indium-doped wurtzite AlN (50% of cation sites) (cell relaxed to zero stress, single Al24In24N48 SQS, all units switched together via the layered hexagonal phase) was studied in r2SCAN+rVV10 (remark: this method missed its lab check; real films switch at far lower fields), where its forward intrinsic coercive field (maximum-slope estimate from the switching path) equals 33.9 MV/cm and its intrinsic Ec from the steepest slope of the path (backward) equals 33.9 MV/cm.
magnesium-doped ZrO2 in the polar Pca2_1 phase, Mg on 3.12% of cation sites with compensating V_O on 1.56% of O sites (uniform switching with polar-spacer interchange, (111) film, ε_biax = +2%, one quasirandom Zr31MgO63 cell) was studied in DFT-LDA (remark: the same calculation in r2SCAN+rVV10 missed its lab check; real films switch at far lower fields), where its forward intrinsic coercive field (maximum-slope estimate from the switching path) equals 7.9 MV/cm and its intrinsic Ec from the steepest slope of the path (backward) equals 5.2 MV/cm.
polar orthorhombic (Pca21) Hf0.5Zr0.5O2 with Al on 6.25% of the cation sites and compensating vacancies on 1.56% of the O sites ((111) film at +1% biaxial strain, one quasi-random Hf15Zr15Al2O63 cell, uniform polarization reversal through the tetragonal structure) was studied in r2SCAN+rVV10 (remark: this method missed its lab check; the tetragonal structure is distorted; real films switch at far lower fields), where its forward intrinsic coercive field (maximum-slope estimate from the switching path) equals 9.1 MV/cm and its intrinsic Ec from the steepest slope of the path (backward) equals 4.5 MV/cm.
Within r2SCAN+rVV10, Pca2₁ Hf0.5Zr0.5O2 with 6.25% Ti on the cation sites ((111) epitaxial film, biaxial strain of +3%, alloy modelled by one Hf15Zr15Ti2O64 SQS, spatially uniform switching by oxygen transit through the metal planes, via Pbcm) (remark: this method missed its lab check; real films switch at far lower fields) is found to have a forward intrinsic coercive field (maximum-slope estimate from the switching path) of 14.9 MV/cm and an intrinsic Ec from the steepest slope of the path (backward) of 16.0 MV/cm.
polar orthorhombic (Pca21) HfO2 with Lu on 3.12% of the cation sites and Nb on 3.12% of the cation sites (stress-free, one quasi-random Hf30LuNbO64 cell, uniform polarization reversal with oxygen crossing the cation planes, through Pbcm) was studied in r2SCAN+rVV10 (remark: this method missed its lab check; real films switch at far lower fields), where its forward intrinsic coercive field (maximum-slope estimate from the switching path) equals 18.2 MV/cm and its intrinsic Ec from the steepest slope of the path (backward) equals 18.5 MV/cm.
scandium-doped ZrO2 in the polar Pca2_1 phase, Sc on 6.25% of cation sites with compensating V_O on 1.56% of O sites ((001) epitaxial film, biaxial strain of +2%, alloy modelled by one Zr30Sc2O63 SQS, spatially uniform switching by oxygen transit through the metal planes, via Pbcm) was studied in DFT-LDA (remark: the same calculation in r2SCAN+rVV10 missed its lab check; real films switch at far lower fields), where its forward intrinsic coercive field (maximum-slope estimate from the switching path) equals 14.5 MV/cm and its intrinsic Ec from the steepest slope of the path (backward) equals 14.3 MV/cm.
Within r2SCAN meta-GGA, polar orthorhombic (Pca21) ZrO2 with Ge on 6.25% of the cation sites and uncompensated vacancies on 1.56% of the O sites (stress-free, one quasi-random Zr30Ge2O63 cell, uniform polarization reversal with oxygen crossing the cation planes, through Pbcm) (remark: the same calculation in r2SCAN+rVV10 missed its lab check; real films switch at far lower fields) is found to have a forward intrinsic coercive field (maximum-slope estimate from the switching path) of 14.9 MV/cm and an intrinsic Ec from the steepest slope of the path (backward) of 15.6 MV/cm.
scandium-doped wurtzite AlN (8.33% of cation sites) (cell relaxed to zero stress, single Al44Sc4N48 SQS, all units switched together via the layered hexagonal phase) was studied in r2SCAN+rVV10 (remark: this method missed its lab check; real films switch at far lower fields), where its forward intrinsic coercive field (maximum-slope estimate from the switching path) equals 26.0 MV/cm and its intrinsic Ec from the steepest slope of the path (backward) equals 26.1 MV/cm.
Within DFT-LDA, Pca2₁ Hf0.5Zr0.5O2 with 6.25% Ce on the cation sites ((111) epitaxial film, biaxial strain of -1%, alloy modelled by one Hf15Zr15Ce2O64 SQS, spatially uniform switching by oxygen transit through the metal planes, via Pbcm) (remark: the same calculation in r2SCAN+rVV10 missed its lab check; real films switch at far lower fields) is found to have a forward intrinsic coercive field (maximum-slope estimate from the switching path) of 18.1 MV/cm and an intrinsic Ec from the steepest slope of the path (backward) of 17.4 MV/cm.
polar orthorhombic (Pca21) Hf0.5Zr0.5O2 with Sn on 12.5% of the cation sites (stress-free, one quasi-random Hf14Zr14Sn4O64 cell, uniform polarization reversal through the tetragonal structure) was studied in r2SCAN meta-GGA (remark: the same calculation in r2SCAN+rVV10 missed its lab check; the tetragonal structure is no minimum here, so the path may pass by others; real films switch at far lower fields), where its forward intrinsic coercive field (maximum-slope estimate from the switching path) equals 11.5 MV/cm and its intrinsic Ec from the steepest slope of the path (backward) equals 11.0 MV/cm.
Within DFT-LDA, Pca2₁ ZrO2 with 18.8% Ti on the cation sites (fully relaxed, one Zr26Ti6O64 SQS, uniform switching through the tetragonal P4_2/nmc structure) (remark: the same calculation in r2SCAN+rVV10 missed its lab check; real films switch at far lower fields) is found to have a forward intrinsic coercive field (maximum-slope estimate from the switching path) of 9.6 MV/cm and an intrinsic Ec from the steepest slope of the path (backward) of 8.8 MV/cm.
Within DFT (PBEsol), Pca2₁ HfO2 with 12.5% Te on the cation sites (fully relaxed, one Hf28Te4O64 SQS, uniform switching through the tetragonal P4_2/nmc structure) (remark: the same calculation in r2SCAN+rVV10 missed its lab check; the tetragonal structure is distorted; real films switch at far lower fields) is found to have a forward intrinsic coercive field (maximum-slope estimate from the switching path) of 32.2 MV/cm and an intrinsic Ec from the steepest slope of the path (backward) of 20.6 MV/cm.
Pca2₁ Hf0.25Zr0.75O2 with 6.25% Ce on the cation sites (fully relaxed, one Zr23Hf7Ce2O64 SQS, uniform switching through the tetragonal P4_2/nmc structure) was studied in r2SCAN+rVV10 (remark: this method missed its lab check; real films switch at far lower fields), where its forward intrinsic coercive field (maximum-slope estimate from the switching path) equals 10.5 MV/cm and its intrinsic Ec from the steepest slope of the path (backward) equals 10.1 MV/cm.
Within DFT-LDA, magnesium-doped Hf0.5Zr0.5O2 in the polar Pca2_1 phase, Mg on 3.12% of cation sites with compensating V_O on 1.56% of O sites (uniform switching with polar-spacer interchange, (001) film, ε_biax = -3%, one quasirandom Zr16Hf15MgO63 cell) (remark: the same calculation in r2SCAN+rVV10 missed its lab check; real films switch at far lower fields) is found to have a forward intrinsic coercive field (maximum-slope estimate from the switching path) of 11.7 MV/cm and an intrinsic Ec from the steepest slope of the path (backward) of 9.6 MV/cm.
yttrium-doped Hf0.5Zr0.5O2 in the polar Pca2_1 phase, Y on 6.25% of cation sites with compensating V_O on 1.56% of O sites (uniform switching with polar-spacer interchange, (001) film, ε_biax = 0%, one quasirandom Hf15Zr15Y2O63 cell) was studied in DFT (PBEsol) (remark: the same calculation in r2SCAN+rVV10 missed its lab check; real films switch at far lower fields), where its forward intrinsic coercive field (maximum-slope estimate from the switching path) equals 10.4 MV/cm and its intrinsic Ec from the steepest slope of the path (backward) equals 7.4 MV/cm.
Within DFT (PBEsol), gadolinium-doped Hf0.5Zr0.5O2 in the polar Pca2_1 phase, Gd on 6.25% of cation sites with compensating V_O on 1.56% of O sites ((001) epitaxial film, biaxial strain of -1%, alloy modelled by one Hf15Zr15Gd2O63 SQS, spatially uniform switching by oxygen transit through the metal planes, via Pbcm) (remark: the same calculation in r2SCAN+rVV10 missed its lab check; real films switch at far lower fields) is found to have a forward intrinsic coercive field (maximum-slope estimate from the switching path) of 17.7 MV/cm and an intrinsic Ec from the steepest slope of the path (backward) of 17.1 MV/cm.
wurtzite AlN with Y on 8.33% of the cation sites, with the dopants confined to every second basal plane (stress-free, Al44Y4N48 cell, uniform polarization reversal through the layered hexagonal structure) was studied in r2SCAN+rVV10 (remark: this method missed its lab check; real films switch at far lower fields), where its forward intrinsic coercive field (maximum-slope estimate from the switching path) equals 31.5 MV/cm and its intrinsic Ec from the steepest slope of the path (backward) equals 31.6 MV/cm.
Within DFT (PBEsol), scandium-doped ZrO2 in the polar Pca2_1 phase, Sc on 18.8% of cation sites with compensating V_O on 4.69% of O sites (zero pressure, single Zr26Sc6O61 SQS realization, uniform (no nucleation or domain walls) switching via Pbcm with through-plane O displacement past the cations) (remark: the same calculation in r2SCAN+rVV10 missed its lab check; a more distorted form of the stress-free polar phase is lower; real films switch at far lower fields) is found to have a forward intrinsic coercive field (maximum-slope estimate from the switching path) of 16.0 MV/cm and an intrinsic Ec from the steepest slope of the path (backward) of 15.7 MV/cm.
Within DFT-LDA, Pca2₁ Hf0.5Zr0.5O2 ((001) film, +1% biaxial strain, Hf16Zr16O64 SQS cell, homogeneous polarization switching via the tetragonal phase) (remark: the same calculation in r2SCAN+rVV10 missed its lab check; real films switch at far lower fields) is found to have a forward intrinsic coercive field (maximum-slope estimate from the switching path) of 14.3 MV/cm and an intrinsic Ec from the steepest slope of the path (backward) of 14.1 MV/cm.
Within DFT (PBEsol), polar orthorhombic (Pca21) HfO2 with Y on 6.25% of the cation sites, Ti on 3.12% of the cation sites and compensating vacancies on 1.56% of the O sites (stress-free, one quasi-random Hf29Y2TiO63 cell, uniform polarization reversal with oxygen crossing the cation planes, through Pbcm) (remark: the same calculation in r2SCAN+rVV10 missed its lab check; real films switch at far lower fields) is found to have a forward intrinsic coercive field (maximum-slope estimate from the switching path) of 17.3 MV/cm and an intrinsic Ec from the steepest slope of the path (backward) of 18.8 MV/cm.
Within DFT-LDA, magnesium-doped HfO2 in the polar Pca2_1 phase, Mg on 3.12% of cation sites with compensating V_O on 1.56% of O sites ((001) film, -2% biaxial strain, Hf31MgO63 SQS cell, homogeneous polarization switching via the tetragonal phase) (remark: the same calculation in r2SCAN+rVV10 missed its lab check; real films switch at far lower fields) is found to have a forward intrinsic coercive field (maximum-slope estimate from the switching path) of 15.2 MV/cm and an intrinsic Ec from the steepest slope of the path (backward) of 13.7 MV/cm.
Within r2SCAN meta-GGA, Hf0.25Zr0.75O2, polar orthorhombic Pca21 structure, O sublattice 4.69% vacant with no charge compensation (zero pressure, single Zr24Hf8O61 SQS realization, uniform (no nucleation or domain walls) switching via Pbcm with through-plane O displacement past the cations) (remark: the same calculation in r2SCAN+rVV10 missed its lab check; real films switch at far lower fields) is found to have a forward intrinsic coercive field (maximum-slope estimate from the switching path) of 13.8 MV/cm and an intrinsic Ec from the steepest slope of the path (backward) of 13.5 MV/cm.
ytterbium-doped ZrO2 in the polar Pca2_1 phase, Yb on 6.25% of cation sites with compensating V_O on 1.56% of O sites (stress-free boundary conditions, one quasirandom Zr30Yb2O63 simulation cell, whole-cell polarization switching that swaps polar and spacer layers) was studied in r2SCAN meta-GGA (remark: the same calculation in r2SCAN+rVV10 missed its lab check; real films switch at far lower fields), where its forward intrinsic coercive field (maximum-slope estimate from the switching path) equals 7.5 MV/cm and its intrinsic Ec from the steepest slope of the path (backward) equals 6.1 MV/cm.
Within DFT-LDA, wurtzite AlN with Ga on 66.7% of the cation sites (stress-free, one quasi-random Ga32Al16N48 cell, uniform polarization reversal through the layered hexagonal structure) (remark: the same calculation in r2SCAN+rVV10 missed its lab check; real films switch at far lower fields) is found to have a forward intrinsic coercive field (maximum-slope estimate from the switching path) of 41.9 MV/cm and an intrinsic Ec from the steepest slope of the path (backward) of 41.8 MV/cm.